{"compound": "amorphous In-Ga-Zn-O (In:Ga:Zn = 1:3:6)", "system": "In atom (neighbours O at 2.03, 2.08, 2.19, 2.46, 2.48 and 2.50 Å; nearest metal Ga at 3.16 Å), no defects, quench #4", "method": "HSE06 ΔSCF on r2SCAN geometries", "remark": "not checked against measurements; a learned potential made the glass", "core-level In 3d binding-energy shift (relative to its element's mean in the defect-free film) [eV]": 0.42}
{"compound": "amorphous indium zinc oxide with an atomic In:Zn ratio of 1:1", "system": "In atom (with a share of the trapped electrons; neighbours O at 2.16, 2.17 and 2.25 Å; nearest metal In at 2.93 Å; 4.36 Å from the defect) at interstitial H (charge -1; as a hydroxyl; nearest metals Zn at 2.5 Å, In at 2.6 Å, In at 2.7 Å, Zn at 2.8 Å and In at 2.8 Å)", "method": "r2SCAN ΔSCF", "remark": "not checked against measurements; a learned potential made the glass; it may ionize in a larger cell; metals trap two of the electrons, and in HSE06 such forms are almost never as stable as charge +1; includes a lasting rearrangement of the glass; without the cell's charged background, about 0.2 eV higher per unit of positive charge", "core-level In 3d binding-energy shift (relative to its element's mean in the defect-free film) [eV]": -0.46}
{"compound": "amorphous In-Ga-Zn oxide (In:Ga:Zn = 2:1:3)", "system": "In atom (with a share of the trapped electrons; neighbours O at 2.16, 2.17, 2.23, 2.28 and 2.31 Å; nearest metal Ga at 2.87 Å; 2.14 Å from the defect) at an O vacancy (charge 0; the missing O was bonded to 2 In, 1 Ga and 1 Zn; nearest metals Ga at 1.7 Å, In at 2.1 Å, In at 2.4 Å, Zn at 2.7 Å and Zn at 2.9 Å)", "method": "LAK ΔSCF on r2SCAN geometries", "remark": "not checked against measurements; a learned potential made the glass; it may ionize in a larger cell", "core-level In 3d binding-energy shift (relative to its element's mean in the defect-free film) [eV]": -0.74}
{"compound": "amorphous In-Ga-Zn-O (In:Ga:Zn = 2:1:1)", "system": "In atom (with a share of the trapped electrons; neighbours O at 2.04, 2.15, 2.28 and 2.29 Å; nearest metal In at 2.78 Å; 2.05 Å from the defect) at an O vacancy holding one H (charge -1; as H on metal; the missing O was bonded to 3 In and 1 Zn; nearest metals In at 2.0 Å, In at 2.1 Å, Zn at 2.3 Å, In at 2.5 Å and Zn at 3.3 Å)", "method": "r2SCAN ΔSCF", "remark": "not checked against measurements; a learned potential made the glass; it may ionize in a larger cell; metals trap two of the electrons, and in HSE06 such forms are almost never as stable as charge +1; includes a lasting rearrangement of the glass; without the cell's charged background, about 0.2 eV higher per unit of positive charge", "core-level In 3d binding-energy shift (relative to its element's mean in the defect-free film) [eV]": -0.39}
{"compound": "amorphous In-Ga-Zn oxide (In:Ga:Zn = 10:1:1)", "system": "In atom (with a share of the trapped electrons; neighbours O at 2.12, 2.16, 2.16 and 2.16 Å; nearest metal Ga at 2.81 Å; 5.45 Å from the defect) at interstitial H (charge -1; as a hydroxyl; nearest metals In at 2.6 Å, Ga at 2.7 Å, In at 2.7 Å, In at 2.7 Å and In at 2.8 Å)", "method": "r2SCAN ΔSCF", "remark": "not checked against measurements; a learned potential made the glass; it may ionize in a larger cell; metals trap two of the electrons, and in HSE06 such forms are almost never as stable as charge +1; without the cell's charged background, about 0.2 eV higher per unit of positive charge", "core-level In 3d binding-energy shift (relative to its element's mean in the defect-free film) [eV]": -0.25}
{"compound": "amorphous In-Ga-Zn-O (In:Ga:Zn = 4:2:3)", "system": "In atom (with a share of the trapped electrons; neighbours O at 2.09, 2.27 and 2.37 Å; nearest metal Zn at 2.74 Å; 2.63 Å from the defect) at interstitial H (charge -1; as a hydroxyl; nearest metals Zn at 2.5 Å, Zn at 2.5 Å, In at 2.6 Å, In at 2.9 Å and In at 3.0 Å)", "method": "LAK ΔSCF on r2SCAN geometries", "remark": "not checked against measurements; a learned potential made the glass; it may ionize in a larger cell; metals trap two of the electrons, and in HSE06 such forms are almost never as stable as charge +1; without the cell's charged background, about 0.2 eV higher per unit of positive charge", "core-level In 3d binding-energy shift (relative to its element's mean in the defect-free film) [eV]": -0.41}
{"compound": "amorphous InGaZnO₄ generated with a cooling rate of 3 K/ps", "system": "In atom (neighbours O at 2.03, 2.09, 2.11, 2.19 and 2.27 Å; nearest metal Zn at 3.07 Å), no defects, quench #5", "method": "r2SCAN ΔSCF", "remark": "not checked against measurements; a learned potential made the glass", "core-level In 3d binding-energy shift (relative to its element's mean in the defect-free film) [eV]": -0.16}
{"compound": "amorphous In-Ga-Zn-O (In:Ga:Zn = 1:3:2)", "system": "In atom (with a share of the trapped electrons; neighbours O at 2.07, 2.20, 2.28 and 2.44 Å; nearest metal Ga at 2.57 Å; 2.84 Å from the defect) at interstitial H (charge -1; as a hydroxyl; nearest metals Ga at 2.4 Å, Ga at 2.5 Å, Zn at 2.6 Å, Zn at 2.7 Å and In at 2.8 Å)", "method": "LAK ΔSCF on r2SCAN geometries", "remark": "not checked against measurements; a learned potential made the glass; metals trap two of the electrons, and in HSE06 such forms are almost never as stable as charge +1; without the cell's charged background, about 0.2 eV higher per unit of positive charge", "core-level In 3d binding-energy shift (relative to its element's mean in the defect-free film) [eV]": -0.21}